Calculated properties

ordered AlP₀.₂₅As₀.₂₅Sb₀.₅ in Pmm2 / r2SCAN meta-GGA / ρ_calc: 3.747 g/cc / mean nearest-neighbour (NN) spacing: 2.522 Å / lattice constant a: 4.159 Å / unit cell dimension b: 4.160 Å / unit cell dimension c: 11.72 Å / average Al-site bond length (4 nearest neighbors): 2.546 Å
RuPt₂ in I4/mmm / r2SCAN meta-GGA / ρ_calc: 18.12 g/cc / mean nearest-neighbour (NN) spacing: 2.671 Å / lattice constant a: 3.340 Å / unit cell dimension c: 8.074 Å / average Pt-site bond length (14 nearest neighbors): 2.893 Å
NbMo₂ in Fd3̄m / r2SCAN meta-GGA / ρ_calc: 9.223 g/cc / mean nearest-neighbour (NN) spacing: 2.778 Å / lattice constant a: 7.430 Å / mean bond length at the Mo site for 6-fold coordination: 2.627 Å
BaSnO3 in Imma / DFT (PBEsol) / ρ_calc: 7.209 g/cc / mean nearest-neighbour (NN) spacing: 2.229 Å / lattice constant a: 5.829 Å / unit cell dimension b: 8.244 Å / unit cell dimension c: 5.829 Å / mean bond length at the Sn site for 6-fold coordination: 2.061 Å; vs observed: BaSnO3 (Pm-3m): density = 7.24 g/cm³
TaNb₂V₂Mo in Cmmm / r2SCAN meta-GGA / ρ_calc: 9.716 g/cc / mean nearest-neighbour (NN) spacing: 2.691 Å / lattice constant a: 3.216 Å / unit cell dimension b: 4.595 Å / unit cell dimension c: 13.06 Å / average V-site bond length (8 nearest neighbors): 2.740 Å
ordered FrAu₃Se₀.₅S₁.₅ in Cm / DFT (PBEsol) / ρ_calc: 8.422 g/cc / mean nearest-neighbour (NN) spacing: 2.553 Å / lattice constant a: 15.15 Å / unit cell dimension b: 6.186 Å / unit cell dimension c: 10.71 Å / cell angle beta (conventional cell): 134.9 °
LiRh₂Sn in Fm3̄m / r2SCAN meta-GGA / ρ_calc: 9.495 g/cc / mean nearest-neighbour (NN) spacing: 2.660 Å / lattice constant a: 6.144 Å / average Sn-site bond length (8 nearest neighbors): 2.660 Å
CsK₂BiF₆ in R3 / HSE06 hybrid DFT / ρ_calc: 3.941 g/cc / mean nearest-neighbour (NN) spacing: 2.404 Å / lattice constant a: 6.748 Å / unit cell dimension c: 17.12 Å / average K-site bond length (6 nearest neighbors): 2.691 Å
CdBePH in P3m1 / r2SCAN meta-GGA / ρ_calc: 4.717 g/cc / mean nearest-neighbour (NN) spacing: 1.857 Å / lattice constant a: 3.613 Å / unit cell dimension c: 4.777 Å / average Cd-site bond length (3 nearest neighbors): 2.241 Å
ordered In₀.₅Ga₀.₅P in Pmc2₁ / r2SCAN meta-GGA / ρ_calc: 4.472 g/cc / mean nearest-neighbour (NN) spacing: 2.410 Å / lattice constant a: 3.991 Å / unit cell dimension b: 6.956 Å / unit cell dimension c: 6.594 Å / average P-site bond length (4 nearest neighbors): 2.461 Å
B₄PAsSb₂ in Pmm2 / r2SCAN meta-GGA / ρ_calc: 5.344 g/cc / mean nearest-neighbour (NN) spacing: 2.123 Å / lattice constant a: 3.499 Å / unit cell dimension b: 3.502 Å / unit cell dimension c: 9.957 Å / average B-site bond length (4 nearest neighbors): 2.150 Å
ScZn₂Sb in I4/mmm / r2SCAN meta-GGA / ρ_calc: 6.386 g/cc / mean nearest-neighbour (NN) spacing: 2.822 Å / lattice constant a: 3.991 Å / unit cell dimension c: 9.714 Å / average Zn-site bond length (12 nearest neighbors): 3.036 Å